We ran DFT-PBEsol on orthorhombic Sc3SeTe2 (Immm) and found that its lowest ω_opt(Γ) (< 0 if imaginary) is 49.74 cm-1.